Computed values

Calculations on SnGeO3 [C2/m] (+0.75% biaxial strain in the (001) plane) with rev-vdW-DF2 yield an effective mass of electrons of 0.43 m_0. With DFT-PBEsol, we obtain for orthorhombic STO [Amm2] a calculated direct band gap of 2.255 eV. Measurements on SrTiO3 (cubic perovskite, Pm-3m) find a smallest direct gap of 3.75 eV. With HSE06@PBE, we obtain for rhombohedral ordered In0.5Ga0.5Se0.5Te0.5 [R3m] a calculated Eg of 0.86 eV. Calculations on trigonal ZrMoN2 [P3m1] ([0001], [1-100] shear strain component = +2.25%) with DFT-r2SCAN yield a mean nearest-neighbour distance of 2.212 Å, a shortest center-to-vertex distance in the Mo coordination polyhedron of 2.185 Å and a d_max from Mo to its first coordination shell of 2.230 Å. With PET-OMAD-S (machine-learned potential), we obtain for tetragonal NiAl7 [I4/mmm] (+2.4% (001) biaxial strain) an average volume per atom of 15.4 A^3/atom. With PET-MAD-S 1.6 (machine-learned potential), we obtain for tetragonal PTO (uniaxially strained by +0.5% along [001]) a strain energy of 0.044 meV per atom and a uniaxial normal stress (compression negative) of 0.144 GPa. Calculations on orthorhombic TaNbAsBi [Imm2] (under 7.5 GPa pressure) with DFT-PBEsol yield an average volume per atom of 18.8 A^3/atom. Calculations on a sheet of ZrMoS4 with DFT-PBE yield an electron work function of 6.27 eV. Calculations on hexagonal ordered AlSe0.5S0.5 [P-6m2] (under 1 GPa pressure) with PBE+D3(BJ) yield a relative change in volume ΔV/V0 of -3.009 %. Calculations on tetragonal ordered PbZr0.5Ti0.5O3 [P4mm] (-1.2% (001) biaxial strain) with DFT-HSE06 yield a calculated Eg of 2.96 eV. Calculations on InAl2PAs2 [Imm2] (+2.4% biaxial strain in the (010) plane) with DFT-PBE (remark: without LO-TO splitting) yield a maximum zone-center phonon frequency (no LO-TO splitting) of 403 1/cm. With DFT-PBEsol, we obtain for cubic K2NbBiO6 [Fm-3m] a calculated Eg of 0.40 eV. Calculations on 3C-silicon carbide [F-43m] (+1.5% (110) biaxial strain) with GFN1-xTB (tight binding) yield a strain energy of 7.181 meV per atom and a half-trace of the in-plane stress tensor (compression negative) of 6.666 GPa. With DFT-r2SCAN, we obtain for triclinic sodium manganese dioxide [P-1] (uniaxially strained by +1% along [001]) (remark: doubtful: it includes the strain energy of another functional's geometry) a strain energy of 1.843 meV per atom. Calculations on orthorhombic Fe3NiB2 [Fmm2] ([001], [100] shear strain component = +1.12%) with DFT-PBEsol yield a net magnetic moment μ of 0.99 μB/atom. With DFT-PBEsol, we obtain for rhombohedral Li4PCl [R-3m] (-1.5% (0001) biaxial strain) (remark: doubtful) a ⟨ε∞⟩ of 4.867 and a direction-averaged n(0) of 2.206. With SevenNet-l3i5 (machine-learned potential), we obtain for monoclinic Zr2Nb2WRe [C2/m] a ΔEf of -0.17 eV per atom. Calculations on rutile VO2 [P42/mnm] (+2.4% biaxial strain in the (001) plane, other dimensions held) with rev-vdW-DF2 yield an average DOS within approximately ±0.2 eV of the Fermi level of 0.583 states/eV per atom, a spin polarisation of the electronic states near the Fermi level of 92.73 % and a maximum local spin moment of 1.039 μB. With WC, we obtain for WC-type vanadium mononitride a calculated Eg of 0.00 eV. When VN (NaCl type, Fm-3m) is measured, the band gap is 0 eV (a metal, no gap). With DFT-PBE, we obtain for sinoite (disilicon dinitride oxide) (uniaxially strained by -0.5% along [001]) (remark: without LO-TO splitting) a maximum zone-center phonon frequency (no LO-TO splitting) of 1041 1/cm. With DFT (LDA), we obtain for trigonal ordered In0.5Ga0.5P0.5As0.5 [P3m1] a calculated Eg of 0.27 eV. With PET-OMat-S (machine-learned potential), we obtain for In3AlAs3Bi [R3m] a second-order elastic constant C44 of 15.75 GPa, a Voigt-Reuss-Hill Poisson ratio ν_VRH of 0.317, a vL (polycrystal) of 3.535 km/s, a transverse acoustic velocity vT in polycrystalline form of 1.828 km/s and a Debye temperature derived from elastic moduli of 195.2 K. With DFT-PBE, we obtain for orthorhombic strontium monosilicide [Cmcm] (cell parameters taken from CaSi) an average DOS within approximately ±0.2 eV of the Fermi level of 0.343 states/eV per atom and an average electron speed at the Fermi level of 3.608 10⁵ m/s. With DFT (LDA), we obtain for hexagonal PbCdS2 [P-6m2] (remark: doubtful) an average DOS within approximately ±0.2 eV of the Fermi level of 0.217 states/eV per atom.